Formula; Case; Functional; Remark; Result
amorphous SiO2 film surface with an areal OH density of 4.1/nm²; "reaction O-H* + HfCp2Me2 → O-Hf(C5H5)2Me* + CH4 (HfCp2Me2 = bis(cyclopentadienyl)dimethylhafnium) at a full inhibitor layer of acetic acid (bound by AcOH + OH* → C2H3O2* + H2O; 3.4 per nm²), in-plane cell area 1.45 nm², pressure of the gas 10 Pa"; transition-state theory on optB88-vdW//r2SCAN+rVV10; "not checked against measurements; a spectator ligand has slipped on or left its metal; one patch of a glass that a learned potential made; the slab has a lower form; with estimated vibrations"; "common logarithm of the net per-site reaction rate in s⁻¹ at 150 °C, competition from other reactions ignored -9.5; common logarithm of the net per-site reaction rate in s⁻¹ at 250 °C, competition from other reactions ignored -8.0; common logarithm of the net per-site reaction rate in s⁻¹ at 350 °C, competition from other reactions ignored -7.0"
a-Si3N4 with 4.3 NH2/nm² and 4.3 NH/nm²; "reaction N-H* + MoO2Cl2 → N-MoO2Cl* + HCl at a full inhibitor layer of 1,2-ethanedithiol (bound by ethanedithiol + NH2* → C2H5S2* + NH3; 3.4 per nm²), in-plane cell area 1.16 nm², pressure of the gas 10 Pa"; transition-state theory on rev-vdW-DF2//r2SCAN+rVV10; "not checked against measurements; its edge-sharing tetrahedra may be unusually reactive; one patch of a glass that a learned potential made; the reference layer relaxed to a lower form; the slab has a lower form; with estimated vibrations"; "common logarithm of the net per-site reaction rate in s⁻¹ at 250 °C, competition from other reactions ignored -8.5; common logarithm of the net per-site reaction rate in s⁻¹ at 400 °C, competition from other reactions ignored -6.8; common logarithm of the net per-site reaction rate in s⁻¹ at 550 °C, competition from other reactions ignored -5.6"